compound & system & theory & remark & result \\
\hline
the reaction Al(CH3)3* + ZrCl4* → Al(CH3)3Cl* + ZrCl3* on Al-terminated D023-ZrAl3(110) & - & harmonic transition-state theory on optB88-vdW//rev-vdW-DF2 & the same calculation in rev-vdW-DF2 missed its lab check on barriers & log10 of the forward rate constant in s⁻¹ at 200 °C, per site at unit coverages -2.5; log10 of the forward rate constant in s⁻¹ at 300 °C, per site at unit coverages 0.4; log10 of the forward rate constant in s⁻¹ at 400 °C, per site at unit coverages 2.4; log10 of the reverse reaction rate per site in s⁻¹ at unit coverages and 300 °C 7.6 \\
reaction Ru(C6H6)(chd)* + O* → Ru(cyclo[CH2CHCHCHCHCH])(C6H6)* + OH* on Ru(10-11) & chd: 1,3-cyclohexadiene & harmonic transition-state theory on optB88-vdW//rev-vdW-DF2 & the same calculation in rev-vdW-DF2 missed its lab check on barriers & log10 of the forward rate constant in s⁻¹ at 200 °C, per site at unit coverages -7.6; log10 of the forward rate constant in s⁻¹ at 300 °C, per site at unit coverages -3.8; log10 of the forward rate constant in s⁻¹ at 400 °C, per site at unit coverages -1.2 \\
the reaction Rh(EtCp)(chd)* → Rh(EtCp)* + chd* on Rh(111) precovered with 10.2 H per nm² & 1.57 nm² cell, chd: 1,3-cyclohexadiene & harmonic transition-state theory on rev-vdW-DF2 & this method missed its lab check on clean surfaces' barriers; DFT didn't follow the whole path; may be too fast, as any rise to the separated fragments isn't counted & log10 of the rate constant of the forward reaction in s⁻¹ at 200 °C -12.0; log10 of the rate constant of the forward reaction in s⁻¹ at 300 °C -8.1; log10 of the rate constant of the forward reaction in s⁻¹ at 400 °C -5.3; log10(s$_{r}$) at 300 °C, with s$_{r}$ the reactive sticking coefficient without blocking by the layer -14.5 \\
reaction CH$_{4}$* → CH$_{3}$* + H* on Si-terminated Mo$_{3}$Si(110) precovered with 7.4 CH$_{3}$ per nm² & cell cross-section 1.35 nm^2 & harmonic transition-state theory on rev-vdW-DF2 & this method missed its lab check on clean surfaces' barriers; the layer has a lower arrangement that the search missed; the barrier may be too high, as the path starts above the reactants' lowest state; the layer rearranges into a higher form than its reference, and a lower one may exist & log10 of the rate constant of the forward reaction in s⁻¹ at 200 °C -3.0; log10 of the rate constant of the forward reaction in s⁻¹ at 300 °C -0.8; log10 of the rate constant of the forward reaction in s⁻¹ at 400 °C 0.7; log10(s$_{r}$) at 300 °C, with s$_{r}$ the reactive sticking coefficient without blocking by the layer -12.5 \\
the reaction Ir(EtCp)(CO)2* + O* → Ir(CO)2* + cyclo[C(CH2CH3)(O)CHCHCHCH]* on Ir(111) precovered with 7.4 O per nm² & 1.61 nm² cell & harmonic transition-state theory on optB88-vdW//rev-vdW-DF2 & the same calculation in rev-vdW-DF2 missed its lab check on clean surfaces' barriers; the barrier may be too low, as DFT didn't follow the whole path; DFT didn't follow the whole path; may be too fast, as any rise to the separated fragments isn't counted & log10 of the forward rate constant in s⁻¹ at 200 °C, per site at unit coverages -3.2; log10 of the forward rate constant in s⁻¹ at 300 °C, per site at unit coverages -0.3; log10 of the forward rate constant in s⁻¹ at 400 °C, per site at unit coverages 1.7 \\
the reaction Ru(Me-amd)2(CO)2* → Ru(CH3NC(CH3)NCH2)(Me-amd)(CO)2* + H* on Al-terminated RuAl(100) precovered with 13.6 H per nm² & 1.61 nm² cell, Me-amd: N,N'-dimethylacetamidinate & harmonic transition-state theory on rev-vdW-DF2 & this method missed its lab check on clean surfaces' barriers; may be too fast, as any rise to the separated fragments isn't counted & log10 of the rate constant of the forward reaction in s⁻¹ at 200 °C 2.6; log10 of the rate constant of the forward reaction in s⁻¹ at 300 °C 4.2; log10 of the rate constant of the forward reaction in s⁻¹ at 400 °C 5.2; log10(s$_{r}$) at 300 °C, with s$_{r}$ the reactive sticking coefficient without blocking by the layer 0.0 \\
the reaction TiCpCl3* → Ti(cyclo[CCHCHCHCH])Cl3* + H* on Al-terminated Al3Ti(110) precovered with 7.1 CH3 per nm² & 1.4 nm² cell & harmonic transition-state theory on RPBE//rev-vdW-DF2 & an adsorbed state may be short-lived; the layer has a lower arrangement that the search missed; the search may have missed a lower arrangement of the layer; the layer is metastable; may be too fast, as any rise to the separated fragments isn't counted; the reactant is unbound in this method, so this means little & log10 of the rate constant of the forward reaction in s⁻¹ at 200 °C -27.3; log10 of the rate constant of the forward reaction in s⁻¹ at 300 °C -20.4; log10 of the rate constant of the forward reaction in s⁻¹ at 400 °C -15.4 \\
reaction Cu(acac)2* → Cu(acac)* + acac* on Al-terminated θ-CuAl2(001) precovered with 1.1 acac per nm² & 1.83 nm² cell, acac: acetylacetonate & harmonic transition-state theory on optB88-vdW//rev-vdW-DF2 & the same calculation in rev-vdW-DF2 missed its lab check on clean surfaces' barriers; it may split as it lands; the saddle has no imaginary mode on a rigid slab; may be too fast, as any rise to the separated fragments isn't counted & log10 of the rate constant of the forward reaction in s⁻¹ at 200 °C 11.7; log10 of the rate constant of the forward reaction in s⁻¹ at 300 °C 11.9; log10 of the rate constant of the forward reaction in s⁻¹ at 400 °C 11.9 \\
reaction SiH2Cl2* → SiH2Cl* + Cl* on Si-terminated C54-TiSi2(111) precovered with 3.9 (Cp) per nm² & cell cross-section 1.82 nm^2 & harmonic transition-state theory on optB88-vdW//rev-vdW-DF2 & the same calculation in rev-vdW-DF2 missed its lab check on clean surfaces' barriers; the layer has a lower arrangement that the search missed; the barrier may be too high, as the path starts above the reactants' lowest state; only an estimate, as no saddle converged; further bonds break past the saddle & log10 of the rate constant of the forward reaction in s⁻¹ at 200 °C -0.6; log10 of the rate constant of the forward reaction in s⁻¹ at 300 °C 1.4; log10 of the rate constant of the forward reaction in s⁻¹ at 400 °C 2.8; log10(s$_{r}$) at 300 °C, with s$_{r}$ the reactive sticking coefficient without blocking by the layer -10.5 \\
the reaction Al(CH3)3* → Al(CH3)2* + CH3* on Al-terminated NiAl(100) & - & harmonic transition-state theory on rev-vdW-DF2 & this method missed its lab check on barriers; it probably has a faster way to split; an earlier saddle may be higher & log10 of the rate constant of the forward reaction in s⁻¹ at 200 °C 12.4; log10 of the rate constant of the forward reaction in s⁻¹ at 300 °C 12.4; log10 of the rate constant of the forward reaction in s⁻¹ at 400 °C 12.4; log10 of the reverse reaction rate per site in s⁻¹ at unit coverages and 300 °C 4.3; base-10 logarithm of the reactive sticking coefficient at 300 °C 0.0 \\
Si$_{2}$H$_{6}$* → 2 SiH$_{3}$* at the Ni/Si-terminated NiSi(111) surface covered beforehand by 1.7 CH$_{2}$CHCH$_{2}$ per square nanometre & cell cross-section 1.16 nm^2 & harmonic transition-state theory on optB88-vdW//rev-vdW-DF2 & the same calculation in rev-vdW-DF2 missed its lab check on clean surfaces' barriers; an adsorbed state may be short-lived; it may split as it lands; the saddle has no imaginary mode on a rigid slab; the surface itself rearranges; an earlier saddle may be higher & log10 of the rate constant of the forward reaction in s⁻¹ at 200 °C 8.2; log10 of the rate constant of the forward reaction in s⁻¹ at 300 °C 8.6; log10 of the rate constant of the forward reaction in s⁻¹ at 400 °C 8.9 \\
decomposition of Ta(CH$_{3}$)$_{3}$Cl$_{2}$* to Ta(CH$_{3}$)$_{3}$Cl* + Cl* over silicon-terminated TaSi$_{2}$(10-12) with preadsorbed hydrogen (13.8 atoms/nm²) & cell cross-section 1.53 nm^2 & harmonic transition-state theory on r2SCAN+rVV10//rev-vdW-DF2 & the same calculation in rev-vdW-DF2 missed its lab check on clean surfaces' barriers; the surface itself rearranges; may be too fast, as any rise to the separated fragments isn't counted & log10 of the rate constant of the forward reaction in s⁻¹ at 200 °C 1.2; log10 of the rate constant of the forward reaction in s⁻¹ at 300 °C 3.0; log10 of the rate constant of the forward reaction in s⁻¹ at 400 °C 4.3; log10(s$_{r}$) at 300 °C, with s$_{r}$ the reactive sticking coefficient without blocking by the layer -9.5 \\
conversion of surface-bound Al(CH$_{3}$)$_{3}$Cl and MoCl$_{4}$ into surface-bound Al(CH$_{3}$)$_{2}$Cl and Mo(CH$_{3}$)Cl$_{4}$ on Mo(111) & - & harmonic transition-state theory on RPBE//rev-vdW-DF2 & the path may rise further; the barrier may be far too high, as the path may not begin at the reactant's lowest pose; only an estimate, as no saddle converged; further bonds break past the saddle & log10 of the forward rate constant in s⁻¹ at 200 °C, per site at unit coverages 5.8; log10 of the forward rate constant in s⁻¹ at 300 °C, per site at unit coverages 6.9; log10 of the forward rate constant in s⁻¹ at 400 °C, per site at unit coverages 7.7; log10 of the reverse reaction rate per site in s⁻¹ at unit coverages and 300 °C -3.3 \\
elementary step SiCl$_{3}$N(CH$_{3}$)$_{2}$* → N(CH$_{3}$)$_{2}$* + SiCl$_{3}$* over Mo/Si-terminated MoSi$_{2}$(110) (tetragonal phase) & - & harmonic transition-state theory on r2SCAN+rVV10//rev-vdW-DF2 & the same calculation in rev-vdW-DF2 missed its lab check on barriers; only an estimate, as no saddle converged & log10 of the rate constant of the forward reaction in s⁻¹ at 200 °C 4.4; log10 of the rate constant of the forward reaction in s⁻¹ at 300 °C 6.1; log10 of the rate constant of the forward reaction in s⁻¹ at 400 °C 7.2; log10 of the reverse reaction rate per site in s⁻¹ at unit coverages and 300 °C 4.0; base-10 logarithm of the reactive sticking coefficient at 300 °C -0.1 \\
reaction HfH(NH2)CpCl2* → HfH(NH2)CpCl* + Cl* on Hf/N-terminated HfN(100) & - & harmonic transition-state theory on optB88-vdW//rev-vdW-DF2 & the same calculation in rev-vdW-DF2 missed its lab check on barriers & log10 of the rate constant of the forward reaction in s⁻¹ at 200 °C 9.6; log10 of the rate constant of the forward reaction in s⁻¹ at 300 °C 10.1; log10 of the rate constant of the forward reaction in s⁻¹ at 400 °C 10.4; log10 of the reverse reaction rate per site in s⁻¹ at unit coverages and 300 °C 6.3 \\
SiHCl$_{3}$* → SiCl$_{3}$* + H* on the Ni-terminated δ-Ni$_{2}$Si(100) surface (b < a < c setting) with 13.4 Si/nm² preadsorbed & cell cross-section 1.05 nm^2 & harmonic transition-state theory on r2SCAN+rVV10//rev-vdW-DF2 & the same calculation in rev-vdW-DF2 missed its lab check on clean surfaces' barriers; the surface itself rearranges & log10 of the rate constant of the forward reaction in s⁻¹ at 200 °C 6.9; log10 of the rate constant of the forward reaction in s⁻¹ at 300 °C 7.8; log10 of the rate constant of the forward reaction in s⁻¹ at 400 °C 8.4; log10 of the reverse reaction rate per site in s⁻¹ at unit coverages and 300 °C -7.4; base-10 logarithm of the reactive sticking coefficient at 300 °C -4.3 \\
reaction ScCp2* → Sc(Cp)* + (Cp)* on Sc/Si-terminated ScSi(010) (axes c < a < b) & - & harmonic transition-state theory on optB88-vdW//rev-vdW-DF2 & the same calculation in rev-vdW-DF2 missed its lab check on barriers; DFT didn't follow the whole path & log10 of the rate constant of the forward reaction in s⁻¹ at 200 °C 1.5; log10 of the rate constant of the forward reaction in s⁻¹ at 300 °C 3.7; log10 of the rate constant of the forward reaction in s⁻¹ at 400 °C 5.3; log10 of the reverse reaction rate per site in s⁻¹ at unit coverages and 300 °C 10.0 \\
the reaction CoH(PF3)4* → Co(PF3)4* + H* on Co/Si-terminated CoSi(100) precovered with 10.2 H per nm² & 1.56 nm² cell & harmonic transition-state theory on r2SCAN+rVV10//rev-vdW-DF2 & the same calculation in rev-vdW-DF2 missed its lab check on clean surfaces' barriers; the barrier may be too high, as the path starts above the reactants' lowest state; no saddle, and the path may rise further; the slab's lower magnetic state isn't used; may be too fast, as any rise to the separated fragments isn't counted & log10 of the rate constant of the forward reaction in s⁻¹ at 200 °C 6.7; log10 of the rate constant of the forward reaction in s⁻¹ at 300 °C 7.6; log10 of the rate constant of the forward reaction in s⁻¹ at 400 °C 8.3; log10(s$_{r}$) at 300 °C, with s$_{r}$ the reactive sticking coefficient without blocking by the layer -4.8 \\
reaction Ta(Cp)* + H* → Ta* + CpH* on N-terminated ε-TaN(10-11) & - & harmonic transition-state theory on rev-vdW-DF2 & this method missed its lab check on barriers; only an estimate, as no saddle converged & log10 of the forward rate constant in s⁻¹ at 200 °C, per site at unit coverages -31.4; log10 of the forward rate constant in s⁻¹ at 300 °C, per site at unit coverages -23.4; log10 of the forward rate constant in s⁻¹ at 400 °C, per site at unit coverages -17.8; log10 of the reverse reaction rate per site in s⁻¹ at unit coverages and 300 °C -4.8 \\
dissociation of Si(CH$_{3}$)$_{3}$(OC(CH$_{3}$)(CHC(CH$_{3}$)(O)))* into Si(CH$_{3}$)$_{2}$(OC(CH$_{3}$)(CHC(CH$_{3}$)(O)))* and CH$_{3}$* on Ni(111) & - & harmonic transition-state theory on r2SCAN+rVV10//rev-vdW-DF2 & the same calculation in rev-vdW-DF2 missed its lab check on barriers & log10 of the rate constant of the forward reaction in s⁻¹ at 200 °C 0.5; log10 of the rate constant of the forward reaction in s⁻¹ at 300 °C 2.5; log10 of the rate constant of the forward reaction in s⁻¹ at 400 °C 3.9; log10 of the reverse reaction rate per site in s⁻¹ at unit coverages and 300 °C -0.3; base-10 logarithm of the reactive sticking coefficient at 300 °C 0.0 \\
the reaction AlCpI* → AlI* + (Cp)* on Al-terminated Ni2Al3(10-11) & - & harmonic transition-state theory on rev-vdW-DF2 & this method missed its lab check on barriers; the barrier may be far too high, as the top wasn't joined to the reactant; no saddle, as the path falls straight to the products & log10 of the rate constant of the forward reaction in s⁻¹ at 200 °C 9.6; log10 of the rate constant of the forward reaction in s⁻¹ at 300 °C 10.2; log10 of the rate constant of the forward reaction in s⁻¹ at 400 °C 10.7; log10 of the reverse reaction rate per site in s⁻¹ at unit coverages and 300 °C 5.8 \\
elementary step Pt(cod)(ads) → Pt(cyclo[CH$_{2}$CH$_{2}$CHCHCH$_{2}$CHCHCH])(ads) + H(ads) on Pt(111) & cod: 1,5-cyclooctadiene & harmonic transition-state theory on RPBE//rev-vdW-DF2 & - & log10 of the rate constant of the forward reaction in s⁻¹ at 200 °C -0.1; log10 of the rate constant of the forward reaction in s⁻¹ at 300 °C 2.2; log10 of the rate constant of the forward reaction in s⁻¹ at 400 °C 3.8; log10 of the reverse reaction rate per site in s⁻¹ at unit coverages and 300 °C 9.2 \\
the reaction SiCl4* → SiCl3* + Cl* on Si-terminated NiSi2(111) precovered with 15.6 Si per nm² & 1.15 nm² cell & harmonic transition-state theory on optB88-vdW//rev-vdW-DF2 & the same calculation in rev-vdW-DF2 missed its lab check on clean surfaces' barriers; may be too fast, as any rise to the separated fragments isn't counted & log10 of the rate constant of the forward reaction in s⁻¹ at 200 °C 6.3; log10 of the rate constant of the forward reaction in s⁻¹ at 300 °C 7.4; log10 of the rate constant of the forward reaction in s⁻¹ at 400 °C 8.1; base-10 logarithm of the reactive sticking coefficient at 300 °C -4.7 \\
reaction RuCl2(CO)3* → RuCl2(CO)2* + CO* on Ru/Si-terminated CsCl-type RuSi(110) precovered with 3.1 N(CH3)2 per nm² & cell cross-section 0.97 nm^2 & harmonic transition-state theory on optB88-vdW//rev-vdW-DF2 & the same calculation in rev-vdW-DF2 missed its lab check on clean surfaces' barriers; the surface itself rearranges; the layer rearranges into a higher form than its reference, and a lower one may exist; may be too fast, as any rise to the separated fragments isn't counted; further bonds break past the saddle & log10 of the rate constant of the forward reaction in s⁻¹ at 200 °C 7.1; log10 of the rate constant of the forward reaction in s⁻¹ at 300 °C 8.1; log10 of the rate constant of the forward reaction in s⁻¹ at 400 °C 8.7; log10(s$_{r}$) at 300 °C, with s$_{r}$ the reactive sticking coefficient without blocking by the layer 0.0 \\
dissociation of adsorbed CH$_{3}$CH(CH$_{3}$)OH into adsorbed CH$_{3}$CH(CH$_{3}$)O and H on the Si/Ti-terminated Ti$_{5}$Si$_{3}$(0001) surface & - & harmonic transition-state theory on rev-vdW-DF2 & this method missed its lab check on barriers; the program warned about an electronic state; the saddle is mainly another motion than the bond's breaking & log10 of the rate constant of the forward reaction in s⁻¹ at 200 °C 11.8; log10 of the rate constant of the forward reaction in s⁻¹ at 300 °C 11.7; log10 of the rate constant of the forward reaction in s⁻¹ at 400 °C 11.7; log10 of the reverse reaction rate per site in s⁻¹ at unit coverages and 300 °C -14.5; base-10 logarithm of the reactive sticking coefficient at 300 °C 0.0 \\